First-principles data

Q: What does DFT (PBEsol) give for tin at the phosphorus position (site 1 of 8) in Ga5Al3P8 (gallium aluminum phosphide) (space group No. 6) (1 of 16 replaced) (remark: doubtful: the moment doesn't fit the electron count, so bands are partly filled on this k-mesh)?
A: The total magnetization of the cell is 0.556 μ_B and the largest local magnetic moment (spin contribution) is 0.094 μ_B.

Task: estimate the r2SCAN+rVV10 result for a neutral missing nickel atom in rubidium nickel tribromide (space group No. 194) (calculated in a cell of 30 atoms) (remark: not the ground state).
Answer: total magnetization of the cell 8 μ_B and largest local magnetic moment (spin contribution) 1.485 μ_B

Q: What does r2SCAN+D3(BJ) give for vanadium at the germanium position in GeO6Si2 (space group No. 15) (1 of 4 replaced)?
A: The total magnetization of the cell is 1 μ_B and the largest local magnetic moment (spin contribution) is 0.805 μ_B.

Task: estimate the BLYP result for bromine at the oxygen position in rutile titania (space group No. 136) (6.25% Br substitution).
Answer: total magnetization of the cell 0.946 μ_B and largest local magnetic moment (spin contribution) 0.212 μ_B

Task: estimate the r2SCAN+D3(BJ) result for Bi substituting for Se (next to 4 Zn) in Cd2Zn2SSe3 (space group P3m1) (1 in 12) (remark: doubtful: the moment doesn't fit the electron count, so bands are partly filled on this k-mesh).
Answer: total magnetization of the cell 0.778 μ_B and largest local magnetic moment (spin contribution) 0.191 μ_B

Q: What does DFT (PBEsol) give for titanium at the bismuth position in BiBrO2Sr (space group No. 11) (1 of 6 replaced)?
A: The total magnetization of the cell is 1 μ_B and the largest local magnetic moment (spin contribution) is 0.463 μ_B.

Q: What does PBEsol+SOC give for magnesium at the niobium position in rhombohedral potassium niobium oxide (25% Mg substitution)?
A: The total magnetization of the cell is 3 μ_B, the largest local magnetic moment (spin contribution) is 0.636 μ_B and the maximum absolute site-resolved orbital moment m_orb is 0.004 μ_B.

Q: What does DFT (PBEsol) give for As substituting for S (site 1 of 3) in Cu2CdSiS4 (space group Pmn21) (1 in 16) (remark: doubtful: the moment doesn't fit the electron count, so bands are partly filled on this k-mesh)?
A: The total magnetization of the cell is 0.777 μ_B and the largest local magnetic moment (spin contribution) is 0.115 μ_B.